Calculated properties

Calculations on magnesium at the hafnium position complexed with tungsten at the hafnium position (Mg<sub>Hf</sub>–W<sub>Hf</sub>) in monoclinic hafnium oxide [#14] with PBE0 (remark: the host may rearrange around Mg_Hf–W_Hf(+2)) yield an E<sub>bind</sub> (isolated defects minus complex) for (Mg<sub>Hf</sub>–W<sub>Hf</sub>)<sup>+2</sup> formed from Mg<sub>Hf</sub><sup>0</sup> + W<sub>Hf</sub><sup>+2</sup> of 0.32 eV.